DFT results

A selenium atom occupying a nitrogen lattice site (Se(N)) in Ta₃N₅ in Cmcm (8f site, 3-fold Ta coordination, ⟨d⟩ = 2.01 Å) was studied in r²SCAN, where its Se–N nearest-neighbour bond length for charge +5 equals 1.84 Å, its Δr(Se) from the lattice site, q = +5 equals 2.04 Å, its Se–N nearest-neighbour bond length for charge +3 equals 1.99 Å, its Δr(Se) from the lattice site, q = +3 equals 1.50 Å, its Se–Ta nearest-neighbour bond length for charge +1 equals 2.43 Å and its Δr(Se) from the lattice site, q = +1 equals 0.98 Å.